Simulation summary

Calculations on a Cl substitutional on S in a sheet of SrS2O6 (dopant: Cl, 25%) with r2SCAN meta-GGA (remark: doubtful) yield an electron affinity of 5.21 eV. With DFT-LDA, we obtain for Ta3Si2 (P4/mbm) an average DOS within approximately ±0.4 eV of the Fermi level of 0.540 states/eV per atom. Calculations on La3Ag2Ga4 (C2/m) with PET-OMat-S (machine-learned potential) yield an arithmetic mean of the Voigt and Reuss shear moduli of 33.14 GPa, an E_Hill of 83.71 GPa, a ν_VRH of 0.263, a vL (polycrystal) of 3.839 km/s, a polycrystalline transverse sound velocity of 2.177 km/s and a Debye temperature from elastic constants of 249.7 K. Calculations on CaNi2Al2 (Fmmm) with DFT (PBEsol) yield an average volume per atom of 16.3 Å³/atom. With revTPSS, we obtain for the (110) face of ZrRuIrAl (F-43m) (6.6-Å-thick slab) (remark: doubtful: it includes the strain energy of another functional's geometry) a surface energy of 2.54 J/m2. With r2SCAN meta-GGA, we obtain for a B substitutional on Si (site 2 of 3) in TiSi3O8 (P3) (site fraction 1/9) a cell length a of 5.086 Å, a c lattice constant of 8.807 Å, a doped-site bond distance d_avg, averaged over the 4 nearest neighbours of 1.451 Å and a change in cell volume per atom of -5.050 %. In experiments on NpPd3 (Pm-3m), the ordered moment is 2 μB (for Np, 4.2 K). With DFT-LDA, we obtain for NpPd3 (Pm-3m) an average DOS within approximately ±0.4 eV of the Fermi level of 2.083 states/eV per atom and a largest single-site spin moment (m_max) of 3.161 μB. With r2SCAN meta-GGA, we obtain for Sc2NbB6 (P6/mmm) a K0 of 230 GPa. With r²SCAN-L, we obtain for a Fe substitutional on Co (next to 2 Co, 4 Cr and 6 Hf) in HfCrCo (Amm2) (site fraction 1/12) an average DOS within approximately ±0.4 eV of the Fermi level of 1.096 states/eV per atom. Experimentally, undoped In0.5Ga0.5P (alloy) has a band gap of 1.99 eV (13 K, direct). Calculations on a Cd substitutional on In in ordered In0.5Ga0.5P (R-3m) (site fraction 1/8) with HSE06 hybrid DFT yield a calculated largest energy gap near the Fermi level of 0.420 eV and a calculated energy gap between occupied and unoccupied states of 0.000 eV. Experiment gives undoped WO3 (monoclinic, P21/c) a band gap of 2.8 eV. With DFT-LDA, we obtain for a Re substitutional on W in α-WO3 (P4/nmm) (site fraction 1/8) a calculated largest energy gap near the Fermi level of 0.374 eV and a calculated energy gap between occupied and unoccupied states of 0.000 eV. With HISS, we obtain for a (10-10) film of Be3N2 (about 7 Å thick, with Mg for the outermost Be) a valence band maximum below the vacuum level of 3.91 eV. Calculations on a neutral Pd-on-Ge antisite in PdGeTe (P213) (24-atom simulation cell) with OFR2 yield an average DOS within approximately ±0.4 eV of the Fermi level of 0.378 states/eV per atom. With HSEsol, we obtain for an In substitutional on Zn (site 1 of 3) in Ca2PdZn4Si3 (P-4m2) (site fraction 1/12) an average DOS within approximately ±0.4 eV of the Fermi level of 0.244 states/eV per atom. Calculations on the (010) surface of Ca2HfPbO6 (P21/c) (11.6 Å film) with r2SCAN meta-GGA yield a valence band maximum below the vacuum level of 6.45 eV. With MGGAC, we obtain for a (001) film of WPd4 (about 8 Å thick, with Pt for the outermost Pd) an average DOS within approximately ±0.2 eV of the Fermi level of 0.825 states/eV per atom. Calculations on a neutral Fe-on-Pt antisite (next to 6 Fe and 6 Ni) in Fe4Pt3Ni5 (Amm2) (24-atom simulation cell) with r2SCAN meta-GGA yield an average DOS within approximately ±0.4 eV of the Fermi level of 0.735 states/eV per atom, a spin polarisation of the electronic states near the Fermi level of -62.24 %, a net spin magnetization integrated over the cell of 37.51 μB and a largest single-site spin moment (m_max) of 3.294 μB. Calculations on the (010) face of Sc6Te3SeS2 (C2/m) (11.6-Å-thick slab) with HSE12s (remark: doubtful: it includes the strain energy of another functional's geometry) yield a surface energy of 0.96 J/m2. With r²SCAN+D3(BJ), we obtain for ordered Ga0.5Al0.5Se0.5S0.5 (P-3m1) an electron effective mass m* of 0.53 m₀. Experimentally, Cu3Ge (ε1, orthorhombic, Pmmn) has a work function of 4.47 eV (film, epitaxial on c-plane sapphire, average, calibrated against HOPG, KPFM). Calculations on the (311) face of Cu3Ge (Pm-3m) (6.6-Å-thick slab) with DFT (PBEsol) yield an E_vac − EF of 4.64 eV. Calculations on a neutral Se self-interstitial in K2Y4Cu4Se9 (C2/m) (38-atom supercell, referenced to the pure elements) with HSE06 hybrid DFT (remark: doubtful: it includes the strain energy of another functional's geometry) yield a defect formation energy of 0.73 eV. With r2SCAN meta-GGA, we obtain for a neutral Se-on-Br antisite (site 1 of 2) in Tl2SeBr6 (I4/m) (36-atom cell) an average outward displacement of the defect's nearest neighbors of -0.254 Å and a largest displacement magnitude among host-lattice atoms of 0.254 Å. Calculations on the (110) face of Cs2LiFeCl6 (Fm-3m) (14.1-Å-thick slab) with r²SCAN+rVV10 (remark: not the ground state) yield an electron affinity of 5.53 eV. Calculations on Hf3S2SeTe3 (Cm) with TM (remark: doubtful: it includes the strain energy of another functional's geometry) yield a heat of formation of -1.20 eV/atom. With DFT-LDA, we obtain for Mn2Fe4MgZnN2 (I4/mmm) (remark: doubtful: it includes the strain energy of another functional's geometry) a heat of formation of -0.19 eV/atom. Calculations on a Lu substitutional on K in rhombohedral KNbO3 (R3m) (site fraction 1/7) with MS1 yield a calculated largest energy gap near the Fermi level of 2.288 eV and a calculated energy gap between occupied and unoccupied states of 0.000 eV. With r²SCAN+SOC, we obtain for the (11-20) surface of Hf2CSb (P63/mmc) (8.4 Å film) an E_vac − EF of 4.07 eV. Calculations on the (001) face of Mg5Pt6Al (Immm) (18.7-Å-thick slab) with r2SCAN meta-GGA yield a surface energy of 1.55 J/m2. With SevenNet-l3i5 (machine-learned potential), we obtain for VAu3 (P4/nmm) (remark: doubtful: it relaxed to a cell whose proportions differ from the given one's by over 8%; without LO-TO splitting) a highest phonon wavenumber at q = 0 (without LO–TO splitting) of 230 cm-1. With vdW-DF3-opt2, we obtain for Ca4Ir (I41/amd) an average DOS within approximately ±0.4 eV of the Fermi level of 0.600 states/eV per atom. With HSE06 hybrid DFT, we obtain for the (100) face of Sr4PbSe5 (I4/m) (19.6-Å-thick slab) a calculated E_gap of 2.49 eV. With optB88-vdW, we obtain for a neutral missing Ti atom (site 2 of 4) in WTi8CrC10 (C2/m) (40-atom simulation cell) an average DOS within approximately ±0.4 eV of the Fermi level of 0.343 states/eV per atom, a spin polarisation of the electronic states near the Fermi level of 10.26 %, a net spin magnetization integrated over the cell of 2.881 μB and a largest single-site spin moment (m_max) of 1.604 μB.